K$_2$TaNbO$_6$ [Fm$\bar{3}$m, No. 225] | DFT (PBEsol) | S-wave velocity of the polycrystalline material: 4.595 km s⁻¹ | Debye temperature from elastic constants: 650.4 K
fluorite-type mercuric fluoride | DFT (PBEsol) (remark: doubtful) | S-wave velocity of the polycrystalline material: 1.238 km s⁻¹ | Debye temperature from elastic constants: 173.3 K
Be$_2$Cd$_4$SeTe$_5$ [Pmm2, No. 25] | DFT (PBEsol) | S-wave velocity of the polycrystalline material: 1.825 km s⁻¹ | Debye temperature from elastic constants: 198.5 K
SnCd$_2$F$_6$ [Cmmm, No. 65] | PET-MAD-S 1.6 (machine-learned potential) | S-wave velocity of the polycrystalline material: 2.147 km s⁻¹ | Debye temperature from elastic constants: 299.0 K